formula & space group & case & theory & remark & result \\
\hline
beta-silicon nitride & - & P_Si–Vac_N, N site with Si coordination number 3 and average bond distance 1.74 Å, supercell moment 0 μB for charge -2, 1 μB for charge -3 & HISS & a lower electronic state was found; it has rearranged away from the named sites; such values missed their lab check & E_rel (q = -2, from the q = -3 geometry) 1.58 eV; Huang–Rhys factor on the q = -2 potential energy surface, starting from the q = -3 structure 30; effective vibrational energy ħΩ of the charge -2 state along the -2/-3 configuration coordinate 49 meV; E_rel (q = -3, from the q = -2 geometry) 1.77 eV; Huang–Rhys factor on the q = -3 potential energy surface, starting from the q = -2 structure 63; effective vibrational energy ħΩ of the charge -3 state along the -2/-3 configuration coordinate 25 meV \\
InGaZnO4 & P2/m & Hf on In's site next to a vacancy of Ga, with its cations ordered, on the In site with 6 O neighbours at a mean 2.19 Å, net spin 0 μB at charge +2 and 1 μB at charge +1, in a metastable form at charge +2 and +1 & HSE & the same atoms are lower as another defect; the spin is unsure; may be a broken-symmetry spin state; such values missed their lab check & E_rel (q = +2, from the q = +1 geometry) 0.79 eV; Huang–Rhys factor on the q = +2 potential energy surface, starting from the q = +1 structure 29; effective vibrational energy ħΩ of the charge +2 state along the +2/+1 configuration coordinate 21 meV; E_rel (q = +1, from the q = +2 geometry) 1.25 eV; Huang–Rhys factor on the q = +1 potential energy surface, starting from the q = +2 structure 38; effective vibrational energy ħΩ of the charge +1 state along the +2/+1 configuration coordinate 29 meV \\
HZO & Pc & point defect N_i, N↑ − N↓ equivalent to 0 μB at q = -1 and 1 μB at q = -2 & DD-r2SCAN & one charge is never the lowest (negative U); such values missed their lab check & E_rel (q = -1, from the q = -2 geometry) 3.06 eV; Huang–Rhys factor on the q = -1 potential energy surface, starting from the q = -2 structure 48; effective vibrational energy ħΩ of the charge -1 state along the -1/-2 configuration coordinate 62 meV; effective vibrational energy ħΩ of the charge -2 state along the -1/-2 configuration coordinate 45 meV \\
cubic calcium fluoride & - & point defect Na_Ca, N↑ − N↓ equivalent to 1 μB at q = 0 and 0 μB at q = -1 & DD-r2SCAN & such values missed their lab check & E_rel (q = 0, from the q = -1 geometry) 2.59 eV; Huang–Rhys factor on the q = 0 potential energy surface, starting from the q = -1 structure 51; effective vibrational energy ħΩ of the charge 0 state along the 0/-1 configuration coordinate 48 meV; E_rel (q = -1, from the q = 0 geometry) 3.82 eV; Huang–Rhys factor on the q = -1 potential energy surface, starting from the q = 0 structure 100; effective vibrational energy ħΩ of the charge -1 state along the 0/-1 configuration coordinate 35 meV \\
β-gallium oxide & C2/m & Ca_Ga–Vac_O, 4 O around the Ga site (mean 1.84 Å) and 3 Ga around the O site (mean 1.91 Å), M = 1 μ_B for charge +2, 0 μ_B for charge +1, charge +1 in its metastable form & r²SCAN & one charge would lose its carrier to a band; from an extrapolated curve; such values missed their lab check & E_rel (q = +2, from the q = +1 geometry) 0.91 eV; Huang–Rhys factor on the q = +2 potential energy surface, starting from the q = +1 structure 26 \\
monoclinic hafnium oxide & - & F_O–Lu_Hf, O site with Hf coordination number 3 and average bond distance 2.08 Å, supercell moment 0 μB for charge 0, 1 μB for charge -1 & HSE & depends on the cell's size; from an extrapolated curve; such values missed their lab check & E_rel (q = -1, from the q = 0 geometry) 0.76 eV; Huang–Rhys factor on the q = -1 potential energy surface, starting from the q = 0 structure 19 \\
sapphire (alumina) & - & point defect Ni_Al, N↑ − N↓ equivalent to 2 μB at q = -1 and 1 μB at q = -2 & HSE & such values missed their lab check & E_rel (q = -1, from the q = -2 geometry) 1.54 eV; Huang–Rhys factor on the q = -1 potential energy surface, starting from the q = -2 structure 30; effective vibrational energy ħΩ of the charge -1 state along the -1/-2 configuration coordinate 44 meV; E_rel (q = -2, from the q = -1 geometry) 1.43 eV; Huang–Rhys factor on the q = -2 potential energy surface, starting from the q = -1 structure 32; effective vibrational energy ħΩ of the charge -2 state along the -1/-2 configuration coordinate 37 meV \\
m-zirconia & - & point defect C_i, N↑ − N↓ equivalent to 1 μB at q = +1 and 0 μB at q = 0 & DD-r2SCAN & one charge is never the lowest (negative U); such values missed their lab check & E_rel (q = +1, from the q = 0 geometry) 1.43 eV; Huang–Rhys factor on the q = +1 potential energy surface, starting from the q = 0 structure 29; effective vibrational energy ħΩ of the charge +1 state along the +1/0 configuration coordinate 45 meV; E_rel (q = 0, from the q = +1 geometry) 1.42 eV; Huang–Rhys factor on the q = 0 potential energy surface, starting from the q = +1 structure 24; effective vibrational energy ħΩ of the charge 0 state along the +1/0 configuration coordinate 55 meV \\
anatase titanium dioxide & I41/amd & point defect Cu_Ti, N↑ − N↓ equivalent to 5 μB at q = +2 and 4 μB at q = +1 & r²SCAN & the same atoms are lower as another defect; from an extrapolated curve; such values missed their lab check & E_rel (q = +2, from the q = +1 geometry) 0.66 eV; Huang–Rhys factor on the q = +2 potential energy surface, starting from the q = +1 structure 16 \\
rutile tin dioxide & P42/mnm & point defect Pd_Sn, N↑ − N↓ equivalent to 0 μB at q = 0 and 1 μB at q = -1 & HSE & such values missed their lab check & E_rel (q = 0, from the q = -1 geometry) 1.07 eV; Huang–Rhys factor on the q = 0 potential energy surface, starting from the q = -1 structure 18; effective vibrational energy ħΩ of the charge 0 state along the 0/-1 configuration coordinate 54 meV; effective vibrational energy ħΩ of the charge -1 state along the 0/-1 configuration coordinate 48 meV; emission FWHM at 0 K for hole capture in charge state -1 0.56 eV \\
low quartz (silica) & - & Al_Si–Vac_O, N↑ − N↓ equivalent to 1 μB at q = 0 and 0 μB at q = -1 & DD-r2SCAN & one charge is never the lowest (negative U); such values missed their lab check & E_rel (q = 0, from the q = -1 geometry) 1.95 eV; Huang–Rhys factor on the q = 0 potential energy surface, starting from the q = -1 structure 50; effective vibrational energy ħΩ of the charge 0 state along the 0/-1 configuration coordinate 34 meV; E_rel (q = -1, from the q = 0 geometry) 2.33 eV; Huang–Rhys factor on the q = -1 potential energy surface, starting from the q = 0 structure 41; effective vibrational energy ħΩ of the charge -1 state along the 0/-1 configuration coordinate 52 meV \\
3C-SiC & F-43m & F on C's site, net spin 1 μB at charge +2 and 0 μB at charge +1 & r²SCAN & such values missed their lab check & E_rel (q = +2, from the q = +1 geometry) 0.95 eV; E_rel (q = +1, from the q = +2 geometry) 0.33 eV \\
gallium nitride & - & Ca_Ga–Si_Ga, N↑ − N↓ equivalent to 1 μB at q = +1 and 0 μB at q = 0 & r²SCAN & one charge would lose its carrier to a band; from an extrapolated curve; such values missed their lab check & E_rel (q = +1, from the q = 0 geometry) 0.20 eV; Huang–Rhys factor on the q = +1 potential energy surface, starting from the q = 0 structure 4.6 \\
silicon & - & Pt_Si–Sb_Si, N↑ − N↓ equivalent to 0 μB at q = +1 and 1 μB at q = 0 & r²SCAN & such values missed their lab check & E_rel (q = +1, from the q = 0 geometry) 0.11 eV; Huang–Rhys factor on the q = +1 potential energy surface, starting from the q = 0 structure 6.8; effective vibrational energy ħΩ of the charge +1 state along the +1/0 configuration coordinate 16 meV; E_rel (q = 0, from the q = +1 geometry) 0.09 eV; Huang–Rhys factor on the q = 0 potential energy surface, starting from the q = +1 structure 5.7; effective vibrational energy ħΩ of the charge 0 state along the +1/0 configuration coordinate 16 meV \\
aluminum nitride & - & point defect Tc_Al, N↑ − N↓ equivalent to 2 μB at q = +2 and 1 μB at q = +1 & r²SCAN & such values missed their lab check & E_rel (q = +2, from the q = +1 geometry) 0.66 eV; Huang–Rhys factor on the q = +2 potential energy surface, starting from the q = +1 structure 13; effective vibrational energy ħΩ of the charge +2 state along the +2/+1 configuration coordinate 40 meV; E_rel (q = +1, from the q = +2 geometry) 0.66 eV; Huang–Rhys factor on the q = +1 potential energy surface, starting from the q = +2 structure 13; effective vibrational energy ħΩ of the charge +1 state along the +2/+1 configuration coordinate 40 meV \\
zinc oxide & - & point defect Ir_Zn, N↑ − N↓ equivalent to 1 μB at q = +2 and 2 μB at q = +1 & HSE & such values missed their lab check & E_rel (q = +2, from the q = +1 geometry) 1.04 eV; Huang–Rhys factor on the q = +2 potential energy surface, starting from the q = +1 structure 31; effective vibrational energy ħΩ of the charge +2 state along the +2/+1 configuration coordinate 30 meV; E_rel (q = +1, from the q = +2 geometry) 1.08 eV; Huang–Rhys factor on the q = +1 potential energy surface, starting from the q = +2 structure 34; effective vibrational energy ħΩ of the charge +1 state along the +2/+1 configuration coordinate 28 meV \\